PBEsol gives neutral In on the As site (In_As) (site 1 of 5) in monoclinic In₂Ga₅P₂As₅ in Cm (42-atom supercell, referenced to the pure elements) a formation energy of 2.51 eV.
r²SCAN+SOC gives tetragonal Nb₃Ru in P4/mmm a density of states within about 0.4 eV of the Fermi level of 0.578 states/eV per atom.
PET-OMat-S (machine-learned potential) predicts that cubic Ta₂MoFe in Fm-3m has a lowest optical phonon at the zone centre (negative if imaginary) of 156.1 cm⁻¹.
AM05 gives orthorhombic Pd₃InSn₂ in Cmcm a density of states within about 0.4 eV of the Fermi level of 0.461 states/eV per atom.
r2SCAN gives a Zn substitutional on Al (Zn_Al) in rhombohedral CuAlSe₂ in R3m (substitution level 1/7) a density of states within about 0.4 eV of the Fermi level of 0.157 states/eV per atom.
PBEsol gives a Bi substitutional on Cu (Bi_Cu) in stannite Cu₂HgGeS₄ in I-42m (substitution level 1/8) a lattice constant a of 5.580 Å, a lattice constant c of 10.62 Å, a mean distance from the doped site to its 4 nearest neighbours of 2.695 Å and a change in volume per atom of 6.143 %.
HSE06 predicts that the (110) surface of tetragonal LiTlSe₂ in I-42d (thickness t = 4.2 Å) has a surface energy of 0.26 J/m2.
MS-PBEl predicts that the (10-10) surface of rhombohedral Y₄AuCu₂Zn in R-3m (thickness t = 7.1 Å) has a density of states within about 0.2 eV of the Fermi level of 0.874 states/eV per atom.
HSE06 gives a neutral vacancy on the Ca sublattice (V_Ca) in tetragonal CaAgAl₆ in P4/mmm (32-atom supercell, referenced to the pure elements) (remark: doubtful: it includes the strain energy of another functional's geometry) a formation energy of 2.61 eV.
PBEsol predicts that a vanadium substitutional on W (site 3 of 4) in tetragonal Ta₂W₃ in P4/mmm (substitution level 1/24) has a substitution energy of 0.12 eV.
HSE06 predicts that a thin (110)-oriented layer of Zr₂Al₃ (thickness ≈ 9 Å, indexed as {210} in the underlying cubic cell, Zn substituted for the outermost Al) has a theoretical band gap of 0.00 eV.
HSEsol predicts that the (001) surface of monoclinic La₈Al₂Ge in C2/m (thickness t = 13.4 Å) (remark: doubtful: it includes the strain energy of another functional's geometry) has a surface energy of 0.94 J/m2.